First-principles data

GaAlCs2F8 (space group I4/mmm) by LDA (remark: doubtful: it includes the strain energy of another functional's geometry) → formation energy from the elements -3.34 eV atom⁻¹
indium monoantimonide, -1.2% uniaxial strain parallel to [001] by r²SCAN → average lattice thermal conductivity at 300 K 16.32 W m-1 K-1, κph(300 K) perpendicular to the c axis 16.42 W m-1 K-1, lattice thermal conductivity κL along c at 300 K 16.13 W m-1 K-1, κl,avg (300 K, no isotope scattering) 16.44 W m-1 K-1 [experimental value: unstrained InSb (sphalerite, F-43m): thermal conductivity = 16 W/(m K) (300 K); unstrained InSb (zincblende, F-43m): thermal conductivity = 17 W/(m K) (298 K)]
Zn4Cd2S3Se3 (space group P3m1), (10-10)-plane biaxial strain: +1%, cell clamped out of plane by GGA-PBEsol (remark: without LO-TO splitting) → maximum zone-center phonon frequency (no LO-TO splitting) 312 1/cm
zirconium dialuminide (space group P6/mmm) by HSEsol → calculated band gap Eg 0.00 eV [experimental value: ZrAl2 (P63/mmc): band gap = 0 eV (a metal, no gap)]
antifluorite dilithium telluride, -0.5% isotropic strain within the (001) plane by rev-vdW-DF2 → energy relative to the unstrained structure 0.202 meV/atom, mean in-plane stress (negative in compression) -0.286 GPa
ZrHfCGe (space group P-6m2) by HSE12s → mean atomic volume 16.1 Å³ per atom
RhInO4 (space group P21/c) by HSE06 → formation energy from the elements -0.83 eV atom⁻¹
cadmium carbodiimide (space group C2/m) by HSE06 → calculated band gap Eg 3.63 eV
PdRb2ClF2Br (space group Amm2) by TASK (remark: doubtful) → harmonic mean of the directional hole effective masses 2.990 m_0
Al3PAs2 (space group P3m1) by GGA-PBEsol → average electron effective mass 0.31 m_0
SnGe3 (space group Cm) by HSE06 → electronic density of states near the Fermi level (within about 0.4 eV) 0.033 states/eV per atom
Al2In2N3As (space group Cmm2) by SG4 → lowest Γ-point phonon frequency excluding acoustic modes (imaginary reported as negative) 82.52 1/cm
AgPtTi (space group P4/nmm) by HSE12s → mean atomic volume 16.3 Å³ per atom
IrLiS2 (space group R-3m) by DSH → calculated Eg (direct) 2.508 eV
Zr4Hf (space group Immm), (010)-plane biaxial strain: +2%, cell clamped out of plane by r²SCAN → electronic density of states near the Fermi level (within about 0.2 eV) 0.839 states/eV per atom, energy relative to the unstrained structure 13.25 meV/atom, mean in-plane stress (negative in compression) 4.438 GPa
CO2 (space group Pa-3), at 6 GPa by HSE06+D3 → calculated Eg (direct) 9.086 eV
Y2Ag (space group P4/mmm), fixed MgY2 cell by WC → electronic density of states near the Fermi level (within about 0.2 eV) 1.224 states/eV per atom
NiAs-type SnCu (space group P63/mmc), +4.5% shear strain between [0001] and [11-20] by GGA-PBEsol → lowest Γ-point phonon frequency excluding acoustic modes (imaginary reported as negative) 102.6 1/cm
Ga3TeSe2 (space group Cm), +1% biaxial strain in the (001) plane, other dimensions held by r2SCAN+D3(BJ) → mean NN distance 2.476 Å, minimum first-shell coordination distance d_min of Te 2.634 Å, distance from tellurium to the furthest atom in its first coordination sphere 2.659 Å
Cd3Zn2Se2Te3 (space group R3m) by PET-OMat-S (machine-learned potential) → mean atomic volume 31.0 Å³ per atom
PdLiCsF6 (space group P312) by GGA-PBEsol → Voigt–Reuss–Hill shear modulus 10.74 GPa, Hill-averaged Young's modulus 28.18 GPa, C11 37.68 GPa, C12 16.50 GPa, C13 17.54 GPa
Zr2CaBaO6 (space group Imm2) by HSE12 → calculated band gap Eg 5.74 eV
Sc3GaAl2N6 (space group P3m1) by GGA-PBEsol → lowest Γ-point phonon frequency excluding acoustic modes (imaginary reported as negative) 75.41 1/cm, average high-frequency dielectric constant 6.067, static refractive index n(0) averaged over directions 2.463, optical anisotropy Δn (ne − no) -0.004
AlIr2DyCa (space group C2) by HSE06 → electronic density of states near the Fermi level (within about 0.4 eV) 0.363 states/eV per atom, spin polarisation near the Fermi level -1.97 %, largest single-site spin moment (m_max) 5.059 μ_B